Simulation summary

* cubic MnPtAs in F$\bar{4}$3m, no. 216: r2SCAN, from the optical spectrum Drude plasma energy ħω_p 4.65 eV
* beta-SrBr$_{2}$: r2SCAN, averaged at 300 K, over all directions average hole effective mass 0.90 mₑ
* LiTi$_{2}$O$_{4}$ spinel, double counting: following, bands: r2scan, kelvin: 600, wavelength: 633: r2SCAN+DMFT at 600 K with no U on the anions band gap in the paramagnetic state (DMFT optics) 0.0 eV, R(633 nm) from DMFT 4 %, DMFT-calculated linear absorption coefficient for 633 nm light 3.0 per μm, DMFT optical conductivity integrated up to 0.5 eV, normalized to the band-structure value 79 %, fraction of incident solar energy absorbed by the flat metal surface in DMFT 79 %, DMFT-calculated visible light transmission (VLT) through a 10 nm layer 95 %
* KNaV2Mo2O12 in P1: r2SCAN+rVV10 mass density 3.97 g/cm3, E$_{coh}$ per atom 5.52 eV per atom
* monoclinic AuAsTe in C2/c, no. 15, temperature: 600, bands: hse06, carriers: holes, doping: 19: perturbation theory (r2SCAN) electronic dielectric constant supplied to AMSET 29.8
* cubic RhPTe in P2$_{1}$3, no. 198: DFT-HSE06 calculated minimum direct band gap 1.68 eV
* orthorhombic Mg$_{2}$CdGa$_{2}$Sb$_{2}$Se$_{3}$ in Imm2, no. 44, (010) face: DFT-r2SCAN surface formation energy 0.41 J/m2
* monoclinic Cd$_{2}$Si$_{2}$AsP$_{3}$ in C2, no. 5: AMSET without the carriers' screening of phonons (r2SCAN's bands fitted to HSE06's, with spin-orbit coupling) hole mobility at 900 K (AMSET) 21 cm2/V·s, p-type Seebeck coefficient S (10¹⁹ cm⁻³, 900 K, AMSET) 480 μV K⁻¹, AMSET hole mobility along the second-best axis at 900 K 19 cm2/V·s, inverse hole lifetime due to polar phonons in the impurity-free crystal at 900 K 98.1 per ps, fraction of hole scattering due to polar phonons in the pure crystal at 900 K 90 %, AMSET electrical conductivity at 900 K for a hole concentration of 10¹⁹ cm⁻³ 26 S/cm
* fully lithiated graphite (LiC$_{6}$), spin-orbit: if heavy: DFT-r2SCAN ρ(300 K) for 8 nm × 8 nm wire (r2SCAN, SOC-corrected where applicable) 11.0 uOhm cm
* orthorhombic Cu$_{3}$TaSe$_{2}$S$_{2}$ in Cmm2, no. 35: DFT-HSE06 calculated minimum direct band gap 3.14 eV
* Ba4CaCo2N4 in P21/c: DFT-r2SCAN (remark: the magnetic order is undecided) net magnetic moment μ 0.36 μB/atom
* rhombohedral Tl$_{3}$GeTe$_{3}$ in R$\bar{3}$, no. 148, temperature: 600, bands: hse06, doping: 19: Boltzmann transport with scattering in proportion to the density of states (r2SCAN's bands fitted to HSE06's, with spin-orbit coupling) S (n$_{e}$ = 10¹⁹ cm⁻³, T = 600 K, τ⁻¹ ∝ DOS) -367 μV K⁻¹, Seebeck coefficient at 600 K and a hole concentration of 10¹⁹ cm⁻³ (scattering rate proportional to the DOS) 457 μV K⁻¹
* GaSiCN in P3m1, no spin: DFT-r2SCAN mass density 4.75 g/cm3, E$_{coh}$ per atom 5.44 eV per atom
* rhombohedral MgCo$_{2}$MnO$_{6}$ in R3, no. 146: r2SCAN+U formation energy -1.75 eV per atom
* orthorhombic Ba$_{2}$Si$_{5}$N$_{8}$ in Pmn2$_{1}$, no. 31: DFT-r2SCAN formation energy -1.37 eV per atom
* monoclinic SrCu$_{4}$Zn$_{2}$ in P2$_{1}$/c, no. 14: DFT-r2SCAN net magnetic moment μ 0.00 μB/atom
* cubic NiO$_{2}$ in Fd$\bar{3}$m, no. 227, temperature: 300: Boltzmann equation in PET-OMat, on a structure that the potential relaxed and DFT didn't MLIP-BTE ⟨κ$_{lat}$⟩ at 300 K 38.84 W/m·K, largest principal value of the lattice thermal conductivity tensor at 300 K (machine learning interatomic potential, phonon BTE) 38.84 W/m·K, LTC in the most thermally resistive direction at 300 K from the phonon Boltzmann equation with MLIP force constants 38.84 W/m·K, κ$_{L}$ anisotropy (max/min) at 300 K from the phonon BTE with an ML potential 1.00, direction-averaged LTC in the isotopically pure limit at 300 K (MLP-based phonon BTE) 41.12 W/m·K, phonon ⟨Γ/ω⟩ at 300 K (MLIP, BTE) 0.29 %
* Rb3Sc(PO4)2 in P-3m1: DFT-r2SCAN formation energy -2.76 eV per atom
* rhombohedral ZrTiN$_{2}$ in R$\bar{3}$m, no. 166: DFT-r2SCAN shear modulus 167 GPa, Young's modulus 415 GPa
* GaSiTe in R-3m, temperature: 300: Boltzmann equation in PET-MAD, on a structure that the potential relaxed and DFT didn't MLIP-BTE ⟨κ$_{lat}$⟩ at 300 K 28.71 W/m·K, largest principal value of the lattice thermal conductivity tensor at 300 K (machine learning interatomic potential, phonon BTE) 41.48 W/m·K, LTC in the most thermally resistive direction at 300 K from the phonon Boltzmann equation with MLIP force constants 3.17 W/m·K, κ$_{L}$ anisotropy (max/min) at 300 K from the phonon BTE with an ML potential 13.09, direction-averaged LTC in the isotopically pure limit at 300 K (MLP-based phonon BTE) 33.09 W/m·K, phonon ⟨Γ/ω⟩ at 300 K (MLIP, BTE) 0.47 %
* hexagonal Ba$_{2}$PdCu in P6$_{3}$/mmc, no. 194, spin-orbit: if heavy: phonons alone in r2SCAN, at 300 K phonon-limited electrical resistivity at 300 K 30.37 uOhm cm, conduction-electron mean free path at 300 K calculated with r2SCAN plus any correction for spin-orbit interaction 7.1 nm
* LiGaNbN3 in P21: DFT-r2SCAN formation energy -0.90 eV per atom
* GdFeO3 in R3c: r2SCAN+U maximum longitudinal piezoelectric strain coefficient 30.2 pC/N, highest longitudinal piezoelectric stress constant 4.15 C/m2, max. clamped-film piezoelectric constant e31,f 1.39 C/m2, d$_{h}$ 22.8 pC/N, minimum principal piezoelectric strain coefficient for a field along the polar axis -3.7 pC/N, largest shear piezoelectric strain constant 24.5 pC/N
* Ta7Fe17Ga8 in I4mm, double counting: fixed, bands: r2scan, kelvin: 600: r2SCAN+DMFT at 600 K with a fixed double counting, paramagnetic, with an assumed rate for phonons (remark: sensitive to the assumed scattering) thermopower S (DMFT, PM phase, 600 K) -86 μV K⁻¹